{"formula": "α-quartz SiO2", "sg": "P3221", "case": "interstitial B, charge +2, spin 1/2, about C1 symmetry, nucleus: O with 2 Si at 1.61 to 1.62 Å, 3.14 Å from the atom with the most spin", "xc": "PBEsol on HSE06 geometries", "remark": "this charge is never the stable one", "isotropic ¹⁷O HFCC [MHz]": -17.2, "¹⁷O dipolar hyperfine coupling T (A∥ = a_iso + 2T) [MHz]": -2.11, "C_Q(¹⁷O) [MHz]": -5.07, "net unpaired spin inside the atomic Voronoi polyhedron [electrons]": 0.025}
{"formula": "monoclinic HfO2", "sg": "P21/c, no. 14", "case": "oxygen-site nitrogen adjacent to an oxygen-site vacancy, charge 0, spin 1/2, on the O site with 4 Hf at a mean 2.20 Å and the O site with 3 Hf at a mean 2.08 Å, about C1 symmetry, nucleus: O with 3 Hf at 2.05 to 2.12 Å, 3.62 Å from the atom with the most spin", "xc": "PBEsol on HSE06 geometries", "isotropic ¹⁷O HFCC [MHz]": -10.0, "¹⁷O dipolar hyperfine coupling T (A∥ = a_iso + 2T) [MHz]": -2.70, "C_Q(¹⁷O) [MHz]": 0.73, "net unpaired spin inside the atomic Voronoi polyhedron [electrons]": 0.043}